First-principles data

1. CaBiBS4 (C2/m), sheet, 1 layer thick: rVV10 E_f -0.92 eV/atom
2. gray As (R-3m), Si substituting for As, 1 in 54: r2SCAN+D3(BJ) lattice constant a 3.753 Å, c lattice constant 10.59 Å, mean distance between the dopant and its 3 nearest neighbours 2.457 Å, relative variation of the volume per atom -1.165 %
3. Al2SiS (I-42d), (110) surface, 15.7 Å film: r2SCAN specific surface energy 0.84 J m⁻²
4. Ca3Pd2Au (Cmmm): r2SCAN volume 22.2 Å³ per atom
5. ZrMnCu4 (F-43m): HSE06 net magnetization 0.68 Bohr magnetons per atom
6. Y2NiGe2 (C2/m): HSE06 calculated VBM–CBM gap 0.00 eV
7. LiBa2CuP2 (P-6m2), (11-20) surface plane, film 6.4 angstroms in thickness: WC calculated smallest valence-to-conduction band gap at the same k-point 0.550 eV
8. Pt4S3Se5, N replacing Se (site 4 of 5) in a sheet, 20% N substitution: GAM (remark: doubtful) workfunction 5.04 eV
9. HfCu2 (P6/mmm), (11-20) surface, 12.7 Å film: HSE06 workfunction 4.16 eV
10. Ga2Al2BAs5 (R3m), Si replacing Al (site 2 of 2), sublattice concentration 1/8: HSE06 (remark: doubtful: it includes the strain energy of another functional's geometry) ΔE_sub 2.05 eV
11. Ti2Nb2CN3 (P4mm), (110) surface plane, film 6.5 angstroms in thickness: HSE06 workfunction 2.85 eV
12. Zn3Se2Te (P3m1), neutral Te antisite on the Se site (site 1 of 2), 24-atom host supercell, chemical potentials taken from the elemental phases: r2SCAN ΔE_f 0.60 eV
13. Ga3N2P (I-4m2): PBEsol+D3(BJ) calculated occupied-unoccupied gap 0.000 eV
14. Pt2CuGa (I4/mmm): optB86b-vdW (remark: doubtful: it includes the strain energy of another functional's geometry) E_f -0.48 eV/atom
15. BaPdCuGa2 (P4/nmm), (110) surface plane, film 4.4 angstroms in thickness: PET-OMat-S (machine-learned potential) specific surface energy 0.59 J m⁻²
16. Sn4SbP2 (R-3m), (10-11) surface plane, film 7.0 angstroms in thickness: r2SCAN DOS within ~0.2 eV of E_F 0.297 states/eV per atom